Simulation summary

crystal, system, theory, remark, "core-level C 1s binding-energy shift (relative to C bonded to H, 2 C and Hf in gaseous Hf(MeCp)2Me(OMe), a mean over 8 such atoms) [eV]", "initial-state part of the C 1s shift (relative to C bonded to H, 2 C and Hf in gaseous Hf(MeCp)2Me(OMe), a mean over 8 such atoms) [eV]", "final-state (screening) part of the C 1s shift (relative to C bonded to H, 2 C and Hf in gaseous Hf(MeCp)2Me(OMe), a mean over 8 such atoms) [eV]"
amorphous SiO₂ bearing 4.1 fluorine atoms per square nanometer, "C atom (bonded to H, 2 C and Hf; one of 8 alike) of intact adsorbed Hf(MeCp)2Me(OMe), surface concentration Γ = 0.69 nm⁻²", r2SCAN ΔSCF on r2SCAN+rVV10 geometries, "not checked against measurements; one small patch, and a learned potential made the glass; the surface is metastable, as it has a lower form; partly dissociated, with a bond stretched by over 18%", 0.59, 1.11, -0.52